Simulation summary

Compound; Space group; Case; Functional; Remark; Result
gallium mononitride; -; missing nitrogen atom neighboring beryllium replacing gallium (VN–BeGa); DFT-r2SCAN; -; "lowest energy found relative to the nearest pair (charge +2, 3.23 Å apart) 1.07 eV; lowest energy found relative to the nearest pair (charge +2, 3.73 Å apart) 1.13 eV; lowest energy found relative to the nearest pair (charge +2, 3.74 Å apart) 1.19 eV; lowest energy found relative to the nearest pair (charge +2, 4.54 Å apart) 1.15 eV"
4H-carborundum; -; nitrogen replacing carbon neighboring boron replacing carbon (NC–BC); DFT-r2SCAN; -; "lowest energy found relative to the nearest pair (charge 0, 4.35 Å apart) 0.18 eV; lowest energy found relative to the nearest pair (charge 0, 4.36 Å apart) 0.18 eV"
gallium monoarsenide; -; magnesium replacing gallium neighboring copper replacing gallium (MgGa–CuGa); DFT-r2SCAN; -; lowest energy found relative to the nearest pair (charge -3, 5.67 Å apart) -0.19 eV
gallium monophosphide; -; nitrogen replacing phosphorus neighboring cadmium replacing gallium (NP–CdGa); DFT-r2SCAN; -; lowest energy found relative to the nearest pair (charge -1, 4.52 Å apart) 0.52 eV
monoclinic zirconium(IV) oxide; -; lanthanum replacing zirconium neighboring hafnium replacing zirconium (LaZr–HfZr); DFT-r2SCAN; -; lowest energy found relative to the nearest pair (charge -1, 4.56 Å apart) 0.02 eV
germanium; -; substitutional nitrogen impurity neighboring a substitutional aluminum impurity (NGe–AlGe); DFT-r2SCAN; -; "lowest energy found relative to the nearest pair (charge 0, 4.01 Å apart) 1.00 eV; lowest energy found relative to the nearest pair (charge 0, 4.71 Å apart) 1.13 eV; lowest energy found relative to the nearest pair (charge 0, 5.68 Å apart) 1.11 eV"
θ-Al2O3; C2/m; Ga on Al's site next to Si on Al's site; DFT-r2SCAN; -; lowest energy found relative to the nearest pair (charge +1, 4.17 Å apart) 0.03 eV
beta-gallium sesquioxide; C2/m, no. 12; silicon replacing gallium neighboring nitrogen replacing oxygen (SiGa–NO); DFT-r2SCAN; -; "lowest energy found relative to the nearest pair (charge 0, 3.4 Å apart) 0.07 eV; lowest energy found relative to the nearest pair (charge 0, 3.57 Å apart) 0.12 eV; lowest energy found relative to the nearest pair (charge 0, 4.23 Å apart) 0.05 eV; lowest energy found relative to the nearest pair (charge 0, 4.34 Å apart) 0.01 eV; lowest energy found relative to the nearest pair (charge 0, 4.41 Å apart) 0.12 eV"
aluminium nitride; -; sulfur replacing nitrogen neighboring hafnium replacing aluminum (SN–HfAl); DFT-r2SCAN; -; "lowest energy found relative to the nearest pair (charge +2, 3.08 Å apart) -0.52 eV; lowest energy found relative to the nearest pair (charge +2, 3.64 Å apart) -0.42 eV; lowest energy found relative to the nearest pair (charge +2, 4.37 Å apart) -0.29 eV"
monoclinic hafnium(IV) oxide; -; lanthanum replacing hafnium neighboring aluminum replacing hafnium (LaHf–AlHf); DFT-r2SCAN; -; lowest energy found relative to the nearest pair (charge -2, 4.54 Å apart) 0.58 eV
bixbyite In2O3; Ia-3; Hf on In's site next to Hf on In's site; DFT-r2SCAN; -; "lowest energy found relative to the nearest pair (charge +2, 5.08 Å apart) -0.01 eV; lowest energy found relative to the nearest pair (charge +2, 5.13 Å apart) -0.02 eV"
cubic scandium sesquioxide; -; missing oxygen atom neighboring silicon replacing scandium (VO–SiSc); DFT-r2SCAN; -; "lowest energy found relative to the nearest pair (charge +3, 3.68 Å apart) 1.25 eV; lowest energy found relative to the nearest pair (charge +3, 3.9 Å apart) 1.51 eV; lowest energy found relative to the nearest pair (charge +3, 4.16 Å apart) 1.22 eV; lowest energy found relative to the nearest pair (charge +3, 4.17 Å apart) 1.18 eV; lowest energy found relative to the nearest pair (charge +3, 4.18 Å apart) 1.30 eV; lowest energy found relative to the nearest pair (charge +3, 4.2 Å apart) 1.39 eV"
indium gallium zinc oxide; P2/m, no. 10; aluminum replacing zinc neighboring aluminum replacing zinc (AlZn–AlZn), compositionally ordered alloy; DFT-r2SCAN; -; "lowest energy found relative to the nearest pair (charge +2, 4.61 Å apart) -0.06 eV; lowest energy found relative to the nearest pair (charge +2, 4.68 Å apart) 0.04 eV"
cubic yttrium sesquioxide; Ia-3, no. 206; missing oxygen atom neighboring calcium replacing yttrium (VO–CaY); DFT-r2SCAN; -; "lowest energy found relative to the nearest pair (charge +1, 4.19 Å apart) 0.44 eV; lowest energy found relative to the nearest pair (charge +1, 4.33 Å apart) 0.35 eV; lowest energy found relative to the nearest pair (charge +1, 4.72 Å apart) 0.36 eV"
zinc monoselenide; -; nitrogen replacing selenium neighboring indium replacing zinc (NSe–InZn); DFT-r2SCAN; -; lowest energy found relative to the nearest pair (charge 0, 4.7 Å apart) 0.31 eV
zinc-blende InP; F-43m; O on P's site next to S on P's site; DFT-r2SCAN; -; lowest energy found relative to the nearest pair (charge +2, 5.91 Å apart) -0.09 eV
CuAu-I ordered InGaAs2; P-4m2; S on As's site next to Si on Ga's site, an ordered alloy; DFT-r2SCAN; -; "lowest energy found relative to the nearest pair (charge +2, 4.84 Å apart) -0.30 eV; lowest energy found relative to the nearest pair (charge +2, 5.01 Å apart) -0.33 eV"
2H-moly disulfide; P63/mmc, no. 194; chlorine replacing sulfur neighboring carbon replacing sulfur (ClS–CS); DFT-r2SCAN; -; "lowest energy found relative to the nearest pair (charge -1, 4.44 Å apart) 0.32 eV; lowest energy found relative to the nearest pair (charge -1, 4.77 Å apart) 0.91 eV"
zinc telluride; -; zinc divacancy (VZn–VZn); DFT-r2SCAN; v_Zn–v_Zn can rearrange into a lower defect; lowest energy found relative to the nearest pair (charge -4, 6.11 Å apart) -0.48 eV
zinc monoxide; -; missing oxygen atom neighboring magnesium replacing zinc (VO–MgZn); DFT-r2SCAN; -; "lowest energy found relative to the nearest pair (charge +2, 3.23 Å apart) -0.24 eV; lowest energy found relative to the nearest pair (charge +2, 3.79 Å apart) -0.25 eV; lowest energy found relative to the nearest pair (charge +2, 4.57 Å apart) -0.19 eV"